Calculations on Ni4Co2AuIn3 (Pm) with DFT-r2SCAN yield an Au–neighbour distance averaged over the 6 closest atoms of 2.706 Å and a Co–neighbour distance averaged over the 6 closest atoms of 2.535 Å.